Formula  Symmetry  System  Theory  Result
Y$_{4}$RuZn$_{3}$  P4/mmm  keeping the Y$_{4}$RuCu$_{3}$ lattice  r2SCAN-L  average DOS within approximately ±0.2 eV of the Fermi level 0.812 states/eV per atom
NbSi5Mo2Ru4  I4/mmm  -  PET-OMAD-S (machine-learned potential)  elastic constant C$_{44}$ 102.1 GPa; Poisson's ratio (Voigt–Reuss–Hill average) 0.328; longitudinal sound speed in the polycrystalline material 6.566 km s⁻¹; transverse wave speed c$_{T}$ in a polycrystalline solid 3.322 km s⁻¹; Debye temperature derived from elastic moduli 468.2 K